DFT results

At the PET-OMat-S (machine-learned potential) level, Ba<sub>2</sub>CrSbO<sub>6</sub> [#225] (ε<sub>biax</sub> = +0.75% in the (111) plane) (remark: without LO-TO splitting) shows a highest phonon wavenumber at q = 0 (without LO–TO splitting) of 700 1/cm.
According to HSE03, Pb<sub>2</sub>VO<sub>4</sub> [#139] (at the lattice parameters of Ba<sub>2</sub>VO<sub>4</sub>) has a computed bandgap of 1.7 eV.
According to r²SCAN, BeGePAs [#24] has a minimum optical phonon frequency ω<sub>min</sub> at the Γ point (imaginary modes negative) of 123.7 1/cm, a lattice thermal conductivity (κ<sub>xx</sub> + κ<sub>yy</sub> + κ<sub>zz</sub>)/3 at 300 K of 45.87 W/mK and an isotropic average of the lattice thermal conductivity tensor at 300 K in the absence of isotopic disorder of 51.10 W/mK.
According to PET-OMAD-S (machine-learned potential), ordered Si<sub>0.5</sub>Ge<sub>0.5</sub> [#95] (+2.4% uniaxial deformation along [001], cell otherwise fixed) has an E(ε) − E(0) of 4.585 meV/atom and a uniaxial stress (+ tensile, − compressive) of 2.852 GPa.
At the DFT-LDA level, Fe<sub>3</sub>Co<sub>2</sub>Ni [#10] shows a magnetic moment per atom of 1.9 μ_B/atom.
At the GGA-PBEsol level, ordered In<sub>0.5</sub>Al<sub>0.5</sub>P [#122] (ε<sub>biax</sub> = -1.5% in the (001) plane) (remark: without LO-TO splitting) shows a highest phonon wavenumber at q = 0 (without LO–TO splitting) of 448 1/cm.
According to GGA-PBEsol, RuIr7 [Fm-3m] has an average volume per atom of 14 Å³/atom.
According to TPSS, Nb3Pd [P4/mmm] has a mean Fermi speed of 3.703 10⁵ m/s and an E − E(Pm-3n) of 45.77 meV/atom.
According to MS0, CaZrIr<sub>2</sub> [#123] has an enthalpy of formation of -0.5 eV atom⁻¹.
At the HSE level, NaZnP [#194] shows a computed smallest valence-to-conduction band gap at the same k-point of 1.848 eV.
At the GGA-PBEsol level, MgHfCu<sub>2</sub> [#123] shows an elastic tensor component C<sub>13</sub> of 76.56 GPa, an elastic tensor component C<sub>33</sub> of 142.6 GPa, an elastic tensor component C<sub>44</sub> of 53.93 GPa, an isotropically averaged Drude plasma energy of 5.458 eV, an intraband plasma energy for polarisation parallel to the basal plane of 5.482 eV and a Drude plasma energy ħω_p along the c axis of 5.409 eV.
At the WC level, MoPt<sub>3</sub> [#139] shows a mean density of states in a window of roughly ±0.2 eV centred on E<sub>F</sub> of 0.776 states/eV per atom and a mean Fermi speed of 4.255 10⁵ m/s.